Computed values

We ran LDA on IrBr2I2 (#65) and found that its mean density of states in a window of roughly ±0.2 eV centred on EF is 0.953 states/eV per atom.
We ran SOGGA on Nb4Ni (#69) and found that its mean density of states in a window of roughly ±0.2 eV centred on EF is 0.976 states/eV per atom.
We ran revTPSS on Rb2NbBr2I4 (C2/m) and found that its mean density of states in a window of roughly ±0.2 eV centred on EF is 1.088 states/eV per atom.
We ran PBEsol on CaRhS3 (#63) and found that its mean density of states in a window of roughly ±0.2 eV centred on EF is 0.625 states/eV per atom.